Simulation summary

## amorphous In-Ga-Zn oxide (In:Ga:Zn = 5:1:3), O atom (of those within 4 Å) whose 1s level changes most at an O vacancy holding one H (charge +1)
r2SCAN ΔSCF results
remark: not checked against measurements; a learned potential made the glass; some sites aren't minima in HSE06; some sites include a lasting rearrangement of the glass
1σ of the O 1s CLS (N = 12 sites): 0.37 eV

## hydroxylated ZrO₂(-111) in the monoclinic phase, with 4.5 bridging OH/nm², full inhibitor layer of ethanol (bound by EtOH + OH* → C2H5O* + H2O), in-plane cell area 1.33 nm², areal density of 4.5 molecules/nm²
r2SCAN+rVV10 results
highest occupied state of the slab referenced to the vacuum level: -5.67 eV
lowest unoccupied level of the slab relative to vacuum: -1.65 eV

## an isolated pair of neutral Si and As atoms, lowest electronic state found, spin-unrestricted
scalar-relativistic r2SCAN results
N_α − N_β at R = 1.8 Å: 1
N_α − N_β at R = 2 Å: 1

## Mo(NH)F2 adsorbed on Mo/N-terminated β-Mo2N(001)
optB88-vdW//rev-vdW-DF2 results
remark: the same calculation in rev-vdW-DF2 missed its lab check
formation energy ΔE_f with respect to solid molybdenum and gaseous HF, NH₃ and H₂: -3.07 eV

## vitreous Al₃O₃N, one H2 molecule, passing through a ring of 5 Al, 1 N and 4 O at one periodic cell's bottleneck, centred 1.87 Å from the nearest atom of the undisturbed structure, closest contact 2.02 Å between H of the gas and O of the glass
r2SCAN+rVV10 results
remark: a learned potential made the glass; bonds of the glass change; for the intact gas, which may also react with the glass
jump length across the barrier: 3.2 Å
max. net displacement of a matrix atom in the diffusion jump: 0.3 Å
diffusion barrier of that individual hop from its less stable site, with coarser settings: 0.28 eV
diffusion barrier of that individual hop from its more stable site, with coarser settings: 0.55 eV

## α-TeO₂, Znᵢ defect
r²SCAN results
distance between Zn and its nearest neighbor O in the +2 charge state: 1.95 Å
distance between Zn and its nearest neighbor O in the 0 charge state: 1.91 Å

## unsupported (111) nanosheet comprising 5 cationic layers of orthorhombic Pca21-Hf₀.₅Zr₀.₅O₂, polar axis c, Hf and Zr in alternate planes, at -3% biaxial strain, with 1 × (OH⁻ added on the positive face and H⁺ added on the negative face) per 43 Å² cell
r2SCAN+rVV10 results
remark: not checked against measurements; sensitive to the arrangement of H
E_vac at the face with positive polarisation charge referenced to E_vac at the face with negative polarisation charge: 0.06 eV

## reaction Al(CH3CH(CH2)CH3)2(N(CH3)2)* → Al(CH3CH(CH2)CH3)2* + N(CH3)2* on Al/Sc-terminated Al3Sc(111)
harmonic transition-state theory on optB88-vdW//rev-vdW-DF2 results
remark: the same calculation in rev-vdW-DF2 missed its lab check on barriers
log10 of the rate constant of the forward reaction in s⁻¹ at 200 °C: 5.8
log10 of the rate constant of the forward reaction in s⁻¹ at 300 °C: 7.1
log10 of the rate constant of the forward reaction in s⁻¹ at 400 °C: 8.0
log10 of the reverse rate constant in s⁻¹ at 300 °C, per site at unit coverages: 7.5
log10 of the reactive uptake coefficient per gas-surface collision at T = 300 °C: 0.0